| Crystal | System | Functional | Remark | Result |
|---|---|---|---|---|
| the reaction Ta(HN(CH3)2)(N(CH3)2)3(NH2)* → Ta(N(CH3)2)3(NH2)* + HN(CH3)2* on N-terminated ε-TaN(10-11) | - | harmonic transition-state theory on optB88-vdW//rev-vdW-DF2 | the same calculation in rev-vdW-DF2 missed its lab check on barriers; only an estimate, as no saddle converged; a reactant or product has no intact minimum | log10 of the reverse rate constant in s⁻¹ at 300 °C, per site at unit coverages -11.1 |
| a 6-atom In cluster on Si(111), with one H on each top Si atom | lowest form found, unreacted with the surface | r2SCAN+rVV10 | this method missed its lab check; a larger cell may hold a lower, longer shape | per-atom dissociation energy of the supported cluster into isolated adatoms 0.97 eV; cluster binding energy per atom with respect to atoms in vacuum (> 0 if bound) 1.73 eV |
| clean RuAl(110) | surface Al atom (bonded to 6 Ru and 4 Al; level with the surface's top heavy atom; one of 8 alike) | PBEsol ΔSCF on r2SCAN+rVV10 geometries | its lab check passed, but had no case like this; its calibration, in a metal, may not carry over | BE(Al 2p3/2) relative to the Fermi edge with single-line experimental calibration 71.82 eV |
| aqueous-phase hydrolysis of the Al-As linkage by H₃O⁺ in the AlCl₂(H₂O)-AsH₂ cluster representing AlAs | 3 extra explicit H2O, [etchant] = 1 M, hydrolysis pathway | ωB97M-V/C-PCM//B3LYP-D4 | this method missed its lab check; in ωB97M-V/SMD it lies below a neighboring minimum, so is no barrier from that side; includes the metal's uptake of water; the metal may hold too few waters | Gibbs free energy of TS2 (Al–As bond cleavage) relative to the separated reactants at 25 °C -65.3 kJ/mol |
| Ge(100)-2×1:H, with a single H on every dimer atom | inhibitor layer of (dimethylamino)trimethylsilane (bound by SiMe3(NMe2) + H* → SiC3H9* + C2H7N), 1.28 nm² supercell | rev-vdW-DF2//r2SCAN+rVV10 | r2SCAN+rVV10 missed its lab check on layers' densities and losses; this layer may not form | stepwise reaction energy per added molecule for a coverage increase from 0 to 0.8 molecules/nm² -0.12 eV; stepwise reaction energy per added molecule for a coverage increase from 0.8 to 1.6 molecules/nm² -0.17 eV; stepwise reaction energy per added molecule for a coverage increase from 1.6 to 2.3 molecules/nm² 0.20 eV |
| gaseous RhCl(CO) | name: carbonylchlororhodium | binary-encounter-Bethe (BEB) theory on Hartree-Fock orbitals with an ωB97M-V threshold | not checked against measurements; Hartree-Fock's electronic state may differ from DFT's; a ground state's spin is unsure | total electron ionization (EI) cross-section maximum 10.8 Å²; incident electron energy at maximum ionization cross section 80 eV |
| F/GaN(0001) at θ = 0.75 F per surface Ga | surface Ga atom (bonded to F and 3 N; 1.7 Å below the surface's top heavy atom; one of 3 alike) | HSE06 ΔSCF on r2SCAN+rVV10 geometries | its lab check passed, but had no case like this; the slab has an unscreened polarization field; its calibration, in a metal, may not carry over | EB(Ga 2p3/2) (E_vac = 0, calibrated to one experimental line) 1124.18 eV |
| amorphous InGaZnO4 of low density (4.75 g/cm³) | In atom (bonded to 5 O; 3.64 Å from the defect) at an O vacancy holding one H (charge +1; as H on metal; the missing O was bonded to 3 In; nearest metals In at 1.9 Å, In at 2.1 Å, In at 2.1 Å, Zn at 3.2 Å and Zn at 3.4 Å) | LAK on r2SCAN geometries | such values missed their lab check, which had only other elements; a learned potential made the glass | nuclear quadrupole interaction constant C_Q(¹¹⁵In) 379 MHz |